Simulation summary

r²SCAN+rVV10 run on W(110) with 0.9 F per nm² on its terrace, etch step *WO2F + *F → WO2F2(g) (the W is an adatom, and takes F from the terrace), 1.13 nm² cell (remark: the saddle may be that of another motion) finished: W-F distance at the transition state (a bond that the reaction forms) = 3.34 Å, lower bound on the transition state's imaginary frequency = 119 cm-1